Crystal  Space group  Case  Functional  Remark  Result  experiment
CdZnTe2  P1  Sb substituting for Zn (site 2 of 2), 1 in 8  PBE  -  net magnetic moment of the simulation cell (spin only) 0.999 Bohr magnetons; maximum local spin moment 0.257 Bohr magnetons  -
fluorite-type nickel disilicide(110)  -  slab thickness = 3.8 Å  r2SCAN  -  surface energy 1.4 J/m2  -
intermetallic IrCoAl2(110)  Fm-3m  slab thickness = 16.5 Å  PBEsol  -  surface energy 2.2 J/m2  -
LuZrPt4  C2/m  -  r2SCAN  doubtful: it includes the strain energy of another functional's geometry  formation energy -1.0 eV atom⁻¹  -
tantalum carbide (Ta4C3)  R3m  N on the C site (site 1 of 3), 1 in every 12 substituted  PBE  -  substitutional energy -0.6 eV  -
wurtzite indium(III) phosphide(10-10)  P6_3mc  slab thickness = 14.2 Å  Vashishta (force field)  -  surface energy 0.5 J/m2  InP (F-43m): surface energy 0.86 J/m² (single crystal, (110) face, indentation bend fracture)
lanthanum silver oxide (LaAgO2)  R-3m  (11-20) facet, slab thickness = 3.8 Å  PBEsol  -  VBM depth below vacuum 4.7 eV  -
MgCdS2  -  (11-20) film, about 8 Å thick ({110} on the underlying cubic axes), with Te for the outermost S  PBEsol  -  average nearest-neighbor distance 2.504 Å; thickness between the outermost atoms 7.540 Å; distance from a substituent to the closest unsubstituted atom of the slab 2.676 Å  -